- silicon vacancy defect on the (101)-oriented surface of ThSi₂-type LaSi₂ terminated by Si atoms, top atoms shifted to the lowest form found in the cut's own cell: PBEsol + transition-state theory with r2SCAN vibrations (remark: the same calculation in r2SCAN missed its lab check on pure metals' adatoms; a lower path may exist; this form of the face wouldn't be stable in equilibrium) log₁₀(D⊥ / cm² s⁻¹) of the defect at 300 °C, perpendicular to [010] -15.8, log10(δD_s / cm³ s⁻¹) at 100 °C across [010], stoichiometric crystal -35.3, log10(δD_s / cm³ s⁻¹) at 300 °C across [010], stoichiometric crystal -26.4, log10(δD_s / cm³ s⁻¹) at 400 °C across [010], stoichiometric crystal -24.0
- single titanium atom adsorbed on the Si-terminated (011) facet of TiSi₂ in the C54 phase, top atoms shifted to the lowest form found in the cut's own cell, with a the shortest axis and c the longest: r2SCAN + transition-state theory with r2SCAN vibrations (remark: this method missed its lab check on pure metals' adatoms; its lowest form is Si vacancy plus Si adatom plus Ti adatom; a lower path may exist; a lower form of the defect may exist; uses lower magnetic states in which it wasn't relaxed; this form of the face wouldn't be stable in equilibrium) log10 of the defect diffusivity along [1̄00] in cm²/s at 300 °C -14.1
- V_Si on the Mo–Si-terminated C11b MoSi₂(110) surface, ideal cut: PBEsol + transition-state theory with r2SCAN vibrations (remark: the same calculation in r2SCAN missed its lab check on pure metals' adatoms; this ideal face wouldn't be stable in equilibrium) log10 of the defect diffusivity along [1̄10] in cm²/s at 300 °C -8.3
- Si adatom on Ni/Si-terminated δ-Ni2Si(001), ideal cut, lowest-energy termination: RPBE + transition-state theory with r2SCAN vibrations (remark: the same calculation in r2SCAN missed its lab check on pure metals' adatoms; its lowest form is Ni vacancy plus Si adatom plus Ni adatom; this ideal face wouldn't be stable in equilibrium) log₁₀(D⊥ / cm² s⁻¹) of the defect at 300 °C, perpendicular to [010] -7.8, log10(δD_s / cm³ s⁻¹) at 100 °C across [010], stoichiometric crystal -28.5, log10(δD_s / cm³ s⁻¹) at 300 °C across [010], stoichiometric crystal -21.8, log10(δD_s / cm³ s⁻¹) at 400 °C across [010], stoichiometric crystal -20.0
- Ca vacancy on the Ca-terminated C15-Al₂Ca(100) surface, ideal cut, lowest-energy termination: PBEsol + transition-state theory with r2SCAN vibrations (remark: the same calculation in r2SCAN missed its lab check on pure metals' adatoms; this ideal face wouldn't be stable in equilibrium) log₁₀ D_defect (cm²/s, 300 °C, faster of two orthogonal surface axes) -13.9, common logarithm of the thickness–diffusivity product δD (cm³/s) for surface mass transport at 100 °C, stoichiometric crystal, faster of two perpendicular surface directions -34.1, common logarithm of the thickness–diffusivity product δD (cm³/s) for surface mass transport at 300 °C, stoichiometric crystal, faster of two perpendicular surface directions -25.8, common logarithm of the thickness–diffusivity product δD (cm³/s) for surface mass transport at 400 °C, stoichiometric crystal, faster of two perpendicular surface directions -23.5
- IrSi in Pnma, Ir monovacancy (V_Ir): r2SCAN + transition-state theory with r2SCAN vibrations (remark: this method missed its lab check on diffusion in compounds; the perfect crystal would probably distort at 0 K; a lower path may exist; the crystal distorts easily, so it may depend on the cell; an unusually small prefactor, for which the harmonic approximation is untested) log₁₀ of the defect's own diffusivity parallel to b (cm²/s, not multiplied by defect concentration) at 300 °C -28.9